Calculations on Ta2WMoCo8 [P3m1] with r2SCAN yield a unit-cell parameter a of 4.737 Å and a lattice constant c of 7.756 Å.